crystal; space group; system; functional; remark; surface formation energy [J/m^2]
(1 0 0) Cu₃SbTe₄ surface; I-42m; 6.0 Å thick layer; DFT-HSE06; doubtful: it includes the strain energy of another functional's geometry; 0.47